formula, space group, method, result
Pd2In, Pnma, DFT-r2SCAN, interband contribution to ε2 at 0.5 eV 56; interband contribution to ε2 at 0.75 eV 34; interband contribution to ε2 at 1 eV 43; interband contribution to ε2 at 1.25 eV 32; interband contribution to ε2 at 1.5 eV 21; interband contribution to ε2 at 2 eV 13
LaHfAs₂, No. 166, DFT-r2SCAN, mean La Bader volume 22.2 Å³; mean Hf Bader volume 15.0 Å³; mean As Bader volume 29.3 Å³
Ti₄Ni₁₅Al, No. 123, DFT-r2SCAN, saturation magnetisation μ_0M_s 0.011 T; Fermi-level spin polarization -45 %
BaCaCdSb₂, No. 36, r2SCAN+rVV10, VB1–VB2 splitting 0.02 eV
CsCuZrTeS₂, No. 63, DFT-HSE06, theoretical band gap Eg 0.39 eV
RbH2Cl3, C2/c, DFT-r2SCAN, formation enthalpy -1.17 eV per atom
Mg₄Pt₂Au, No. 166, DFT-r2SCAN, V/N 17.9 Å³ per atom
TiWIr₆, No. 123, DFT-r2SCAN, unscreened plasma energy of the conduction electrons 5.38 eV; lowest of the three principal unscreened plasma energies 5.29 eV; solar absorptivity of the opaque material 37 %; visible transmittance T_vis at a film thickness of 10 nm 8 %; bandwidth of hyperbolic dispersion 0.00 eV; avg. Im ε_inter for λ from 800 to 2500 nm 32
YCoF₇, No. 14, r2SCAN+U, average net Bader charge per Y atom 2.45 e; average net Bader charge per Co atom 2.05 e; average net Bader charge per F atom -0.64 e
CaZrRh, No. 129, DFT-r2SCAN, interband contribution to ε2 at 3 eV 12; interband contribution to ε2 at 5 eV 8.8
CrCoRh, No. 63, DFT-r2SCAN, nearest-neighbour bond length d(Co–Rh) 2.56 Å; nearest-neighbour bond length d(Cr–Rh) 2.60 Å
Rb₃Bi₃US₈, No. 166, r2SCAN+rVV10, Rb-site Vzz -5.46 ×10²¹ V/m²; quadrupole asymmetry parameter for rubidium 0.39; unsigned quadrupole coupling constant (QCC) of Rb 17.6 MHz; highest NQR transition frequency for Rb 9.04 MHz; Bi-site Vzz 7.22 ×10²¹ V/m²; quadrupole asymmetry parameter for bismuth 0.85
ordered VSe₀.₅S₁.₅, No. 6, r2SCAN+rVV10, V 3d partial density of states at the Fermi level per eV per V atom 0.48; Se 4p partial density of states at the Fermi level per eV per Se atom 0.17; S 3p partial density of states at the Fermi level per eV per S atom 0.088
LaYNi₂, No. 38, DFT-r2SCAN, La 5d partial density of states at the Fermi level per eV per La atom 0.74; La 4f partial density of states at the Fermi level per eV per La atom 0.088; Y 4d partial density of states at the Fermi level per eV per Y atom 0.77; Ni 3d partial density of states at the Fermi level per eV per Ni atom 0.28
RbCrPuO₆, No. 4, DFT-r2SCAN, effective mass of electrons 11.00 m₀
Hf₅Ru₆Ga, No. 71, DFT-r2SCAN, V/N 16.3 Å³ per atom
Np₂N, No. 164, DFT-r2SCAN, first-neighbor distance r(Np–Np) 2.43 Å; nearest-neighbour bond length d(Np–N) 2.44 Å
CaY₄In₅, No. 123, DFT-r2SCAN, intraband plasma frequency 3.56 eV; rms Fermi velocity ⟨v_F²⟩^(1/2) 4.90 ×10⁵ m/s; ρ·λ 22.6 ×10⁻¹⁶ Ω m²; min. plasma freq. 2.89 eV; maximum plasma frequency 3.86 eV; resistivity × MFP along the best axis 18.9 ×10⁻¹⁶ Ω m²
YNiGeSi, No. 63, DFT-r2SCAN, theoretical band gap Eg 0.00 eV
Fe₆Ni₅Pd, No. 65, DFT-r2SCAN, Fe 3d partial density of states at the Fermi level per eV per Fe atom 0.63; Ni 3d partial density of states at the Fermi level per eV per Ni atom 0.38; Pd 4d partial density of states at the Fermi level per eV per Pd atom 0.19
CaPt₄Bi₁₂, No. 204, r2SCAN+rVV10, Ca-site Vzz 0.00 ×10²¹ V/m²; Bi-site Vzz -10.5 ×10²¹ V/m²; quadrupole asymmetry parameter for bismuth 0.73; unsigned quadrupole coupling constant (QCC) of Bi 107 MHz; highest NQR transition frequency for Bi 17.1 MHz
Ca2HfPt7As3, I-4m2, DFT-r2SCAN, intraband plasma frequency 2.82 eV; rms Fermi velocity ⟨v_F²⟩^(1/2) 4.39 ×10⁵ m/s; ρ·λ 28.9 ×10⁻¹⁶ Ω m²; min. plasma freq. 2.36 eV; maximum plasma frequency 3.02 eV; resistivity × MFP along the best axis 24.6 ×10⁻¹⁶ Ω m²
In5Bi2, C2/m, r2SCAN+rVV10, reflectance at a wavelength of 450 nm 77 %; reflectance at a wavelength of 550 nm 77 %; reflectance at a wavelength of 633 nm 75 %; reflectance at a wavelength of 650 nm 75 %
Cs₃HF₂, No. 139, r2SCAN+rVV10, ab-plane effective electron mass 0.58 m₀; electron effective mass along [001] 0.90 m₀
CuMn₂(AsO₄)₂, No. 2, r2SCAN+U, nearest-neighbour bond length d(As–O) 1.67 Å; nearest-neighbour bond length d(Cu–O) 1.92 Å; nearest-neighbour bond length d(Mn–O) 2.07 Å
Cr5NiRh6, Immm, DFT-r2SCAN, average net Bader charge per Cr atom 0.84 e; average net Bader charge per Ni atom -0.01 e; average net Bader charge per Rh atom -0.70 e
orthorhombic SrCuO₂, -, DFT-r2SCAN, C11 117 GPa; C12 59.4 GPa; C13 37.1 GPa; C22 249 GPa; C23 102 GPa; C33 235 GPa
Rb₂PaSnTe₄, No. 10, r2SCAN+rVV10, Pa magnetic moment 0.98 Bohr magnetons
Na2H2P2O7, Fddd, DFT-r2SCAN, VB1–VB2 splitting 0.00 eV
LaCuFeO₄(O₂), No. 1, r2SCAN+U, mean La Bader volume 19.2 Å³; mean Cu Bader volume 10.7 Å³; mean Fe Bader volume 8.8 Å³; mean O Bader volume 14.3 Å³
TiTaMo, Cm, DFT-r2SCAN, bandwidth of hyperbolic dispersion 0.00 eV; avg. Im ε_inter for λ from 800 to 2500 nm 56
RbCu₂OsCl₈, No. 2, r2SCAN+rVV10, magnitude of ms(Cu) with SOC 0.31 Bohr magnetons; magnitude of ms(Os) with SOC 1.11 Bohr magnetons